DFT results

Q: What does hybrid DFT (HSE06) give for chlorine substituting for oxygen in amorphous InGaZnO₄ with a low density of 5.24 g/cm³ (at an O site originally bonded to Ga at 1.81 Å, Ga at 1.86 Å, Zn at 2.00 Å) (remark: a learned potential made the glass; not checked against measurements; one site in one model; a lower form exists)?
A: The Fermi level, counted upwards from the conduction band minimum, at which the ion takes two electrons and parts into a neutral O vacancy and a distant ion (charge +1) is 0.42 eV.